Computed values

crystal, space group, method, volume [Å³ per atom]
rhombohedral Pa₂CCl₂, R-3m, r2SCAN+D4, 21.7